When substitutional Li on the Zn site (Li_Zn) in Zn2SeS (space group R3m, rhombohedral) (site 3a at 0 0 0.49) is calculated with r2SCAN with HSE06 band edges, the transition level above valence band (0/-1) is 0.10 eV and the transition level below conduction band (0/-1) is 2.51 eV.
When a H interstitial (H_i) in T2-MgAl2C2 (space group P-3m1, trigonal) is calculated with HSE06 hybrid DFT, the transition level above valence band (+1/-1) is 1.78 eV and the transition level below conduction band (+1/-1) is 0.71 eV.
We ran r2SCAN with HSE06 band edges on substitutional N on the O site (N_O) in La2TiO5 (space group Pnma, orthorhombic) (site 4c at 0.26 0.25 0.38) and found that its transition level above valence band (+3/+2) is 1.54 eV, its transition level below conduction band (+3/+2) is 3.58 eV, its transition level above valence band (0/-1) is 2.04 eV and its transition level below conduction band (0/-1) is 3.08 eV.
When an In interstitial (In_i) in ScInTe3 (space group Cmc21, orthorhombic) is calculated with r2SCAN+rVV10 with HSE06 band edges (remark: further charges may be stable), the transition level above valence band (+2/+1) is 0.21 eV and the transition level below conduction band (+2/+1) is 0.95 eV.
When substitutional Li on the Mg site (Li_Mg) in Mg2CdZnO4 (space group I-42m, tetragonal) is calculated with HSE06 hybrid DFT (remark: further charges may be stable), the transition level above valence band (+1/0) is 0.46 eV, the transition level below conduction band (+1/0) is 2.53 eV, the transition level above valence band (0/-1) is 0.67 eV and the transition level below conduction band (0/-1) is 2.32 eV.
When an In-on-Na antisite defect (In_Na) in NaInSnS4 (space group I-4, tetragonal) is calculated with HSE06 hybrid DFT (remark: further charges may be stable), the transition level above valence band (+2/+1) is 1.61 eV, the transition level below conduction band (+2/+1) is 1.56 eV, the transition level above valence band (+1/0) is 1.72 eV and the transition level below conduction band (+1/0) is 1.46 eV.
We ran DD-RSH-CAM on substitutional Al on the Sn site (Al_Sn) in Cu4CdZnSn2S8 (space group P-42m, tetragonal) (site 1c at 0 0 0.5) and found that its transition level above valence band (0/-1) is 0.06 eV and its transition level below conduction band (0/-1) is 1.47 eV.
When substitutional F on the Se site (F_Se) in Sr2Si2Se5 (space group P21/c, monoclinic) (site 4e at 0.33 0.51 0.29) is calculated with HSE06 hybrid DFT, the transition level above valence band (+1/-1) is 2.09 eV and the transition level below conduction band (+1/-1) is 0.76 eV.